{"formula": "surface reaction RuF5(ads) + Al(ads) → RuF4(ads) + AlF(ads) on Ru(0001)", "xc": "r2SCAN+rVV10//rev-vdW-DF2", "remark": "this method puts whole depositions too far uphill", "ΔE of reaction with adsorbates at infinite separation [eV]": -2.01}